Simulation summary

- monoclinic HfO2 (P21/c), Ti on Hf's site next to interstitial F, charge -2, spin 1/2, about C1 symmetry, nucleus: O with 1 Ti at 1.99 Å and 2 Hf at 2.01 to 2.02 Å, 1.99 Å from the atom with the most spin: r²SCAN on HSE06 geometries (remark: in a test radical the isotropic part was over 25% off the all-electron value) isotropic ¹⁷O hyperfine coupling a 2.41 MHz, axial ¹⁷O hyperfine coupling b (A∥ = a + 2b) -2.11 MHz